single gas-phase pair of neutral Na and In atoms, lowest electronic state found, head-on collision, by centre-of-mass energy by scalar-relativistic r2SCAN (remark: not checked against measurements) -> r_min at 1000 eV 0.508 Å, r_min at 3000 eV 0.3381 Å
fluorinated bixbyite In2O3(111), with 3.4 F per nm², reaction In(NH3)2* + 3 F* → In vacancy + InF3(NH3)2(g) at a top In atom (originally bonded to 3 O and 3 F), 1.78 nm² cell by ωB97M-V//r2SCAN+rVV10 (remark: not checked against measurements; a state may be metastable) -> desorption energy (E_des) of the etch product 3.47 eV
diffusion of the Si self-interstitial along the (112)[1-10] symmetric tilt grain boundary in C11b WSi2 by RPBE (remark: not checked against measurements) -> ΔE_seg (reference: same defect in bulk WSi2, negative = segregation favored) -4.59 eV
ZrO2 + 3.12 at.% Sr (cation basis), orthorhombic Pbca, antipolar, with 1.56% of O sites empty to balance the dopant charge, clamped to the polar phase's (001) plane at +2% biaxial strain, in its own lowest orientation, one quasi-random Zr31SrO63 cell by LDA (remark: not checked against measurements) -> pseudocubic lattice parameter, shortest axis 4.916 Å, intermediate-length cell edge in the pseudocubic setting 5.122 Å, length of the longest pseudocubic cell edge 5.327 Å